DFT results

[DFT-PBE] rhombohedral Bi2FeScO6 (R3, No. 146): cell volume per atom = 14 Å3/atom